First-principles data

Compound & Symmetry & System & Method & Result \\
\hline
SnGe3 & R3m & -2% uniaxial strain along [0001] & DFT-PBEsol & lattice parameter a 4.191 angstrom; c 20.08 angstrom; theoretical density 5.488 g/cm³; average nearest-neighbor distance 2.497 angstrom; shortest Sn–X distance (X in the first shell) 2.587 angstrom; longest Sn bond length in the first coordination shell 2.618 angstrom \\
aluminum chloride (AlCl3) & - & free-standing 2D crystal & DFT-PBE & lattice parameter a 6.021 angstrom; average nearest-neighbor distance 2.346 angstrom; geometric thickness (center to center of the outermost atoms) 2.682 angstrom \\